Crystal  Case  Theory  Remark  Result
SiGe (F-43m) with C on 0.926% of the Ge sites (2.2×10²⁰ cm⁻³)  ordered alloy, periodic array of neutral dopants, at the undoped r2SCAN lattice, no spin-orbit coupling  r2SCAN  not checked against measurements  shift of the valence band edge on doping (aligned at the host's cores) -0.006 eV; spectral weight kept by the valence band edge 98 %; share of the valence band edge on C 0.4 %; shift of the conduction band edge on doping (aligned at the host's cores) -0.008 eV; spectral weight kept by the conduction band edge 98 %; share of the conduction band edge on C 0.3 %
SiO2/Si0.5Ge0.5(001) strained to Si  O atom (bonded to 2 Si at 1.61 to 1.63 Å with an angle of 167°; 1.6 Å from the defect's centre; 0.4 Å into the amorphous SiO2 from the interface) at a Si dangling bond (backed by one Ge, one O and one Si) (charge 0; spin moment 1 μB; 0.7 Å into the Si0.5Ge0.5 from the interface) in a stack  HSE06  one small model of the interface; the alloy is an ordered stand-in  intrinsic-atomic-orbital (IAO) charge of O (ground state) -0.90 e